DFT results

hydroxylated α-cristobalite SiO$_{2}$(101) (single silanols, 4.9 OH/nm²), band of the antisymmetric deformation of CH3 bonded to O (2 modes per cell) at the reacting site after the step O-H* + SiMe3(OMe) → O-SiMe2(OMe)* + CH4, 1.6 nm² cell by GGA-PBEsol (remark: not checked against measurements; the product may have lower forms; rough, from few k-points) → absolute IR intensity A per cell (E ∥ surface, both directions summed) 20 km/mol
otherwise H-covered Si(001)-2×1, band of the antisymmetric deformation of SiH3 bonded to Si (2 modes per cell) at the reacting site after the step SiH3Cl(g) → SiH3* + Cl* (at the two atoms of one dimer (bare Si and bare Si)), 2.4 nm² cell by GGA-PBEsol (remark: not checked against measurements; the product may have lower forms; rough, from few k-points) → absolute IR intensity A per cell (E ∥ surface, both directions summed) 120 km/mol